{"compound": "Cs₂NaInH₆", "space_group": "Fm-3m", "method": "OFR2", "theoretical band gap [eV]": 1.55}
{"compound": "HfV₂PtS₈", "space_group": "C2/m", "method": "HSE", "remark": "doubtful", "theoretical band gap [eV]": 0.22}
{"compound": "GaAs", "space_group": "P42/mnm", "method": "evGW0@r²SCAN", "theoretical band gap [eV]": 1.29, "measured": "GaAs (phase not stated): band gap 1.42 eV (crystalline material)"}
{"compound": "BaNiZnF₆", "space_group": "P312", "method": "HSE", "theoretical band gap [eV]": 6.24}